First-principles data

At the r2SCAN + spin-orbit coupling level, BaPbBe2F8 in C2/m shows a valence-band spin splitting of 0.00 meV, a valence-band spin-splitting constant of 0.00 eV Å, a conduction-band spin splitting of 0.00 meV and a k-linear conduction-band spin-splitting coefficient of 0.00 eV Å.
At the r2SCAN+rVV10 level, Rb3Tl2US6 in C2/m shows a volume per atom of 28.7 Å³/atom.
According to HSE06, Cm2SiCl2 in P-3m1 has a calculated minimum direct band gap of 0.37 eV and a calculated band gap in the presence of spin-orbit coupling of 0.32 eV.
According to r2SCAN, Hf2MnPd in P4/mmm has an imaginary part of the interband dielectric function at 0.5 eV of 43, an imaginary part of the interband dielectric function at 0.75 eV of 29, an imaginary part of the interband dielectric function at 1 eV of 18, an imaginary part of the interband dielectric function at 1.25 eV of 19, an imaginary part of the interband dielectric function at 1.5 eV of 20 and an imaginary part of the interband dielectric function at 2 eV of 20.